Simulation summary

Calculations on cubic ordered Cs$_{0.5}$Rb$_{0.5}$SnI$_3$ (space group Fm$\bar{3}$m) with HSE06 with spin-orbit coupling yield an E$_g$,dir − E$_g$ (HSE06+SOC) of 0.00 eV and a SOC-induced band gap narrowing (HSE06) of 0.43 eV.